First-principles data

With r2SCAN+rVV10 with HSE06 band edges, we obtain for strontium bismuth tantalate (100) contacted by YPt$_3$(100) (remark: this method failed a lab check: a barrier's change between two metals on one substrate) an n-type Schottky barrier height of 0.83 eV and a p-type Schottky barrier height of 2.91 eV.